{"compound": "Li4Ni3O6", "space_group": "C2/m", "method": "r²SCAN", "total magnetic moment per atom [Bohr magnetons per atom]": 0.0}
{"compound": "Rb4Cu4Br8Cl3", "space_group": "P4/mmm, no. 123", "method": "r2SCAN+rVV10", "volume [Å³/atom]": 27}
{"compound": "titanium niobium oxide (TiNbO2)", "space_group": "R-3m, no. 166", "method": "PBE", "density [g/cc]": 5.99, "energy relative to the most stable decomposition products [meV/atom]": 43, "cohesive energy [eV atom⁻¹]": 6.90, "DOS(EF) [per eV per atom]": 0.46}
{"compound": "TaMn4Co10Ge5", "space_group": "R-3m", "method": "r²SCAN", "total magnetic moment per atom [Bohr magnetons per atom]": 1.2}
{"compound": "CuHg2AsSe4", "space_group": "Cm, no. 8", "method": "r2SCAN+rVV10", "density [g/cc]": 7.01, "cohesive energy [eV atom⁻¹]": 2.61}
{"compound": "strontium europium germanide (SrEuGe2)", "space_group": "Amm2, no. 38", "method": "r²SCAN", "volume [Å³/atom]": 28}
{"compound": "platinum tin telluride (PtSnTe)", "space_group": "Pmn2_1, no. 31", "method": "r2SCAN+rVV10", "volume [Å³/atom]": 24}
{"compound": "intermetallic PdSn2", "space_group": "Fm-3m, no. 225", "method": "r²SCAN", "elastic shear modulus [GPa]": 23, "Young's modulus of elasticity [GPa]": 64}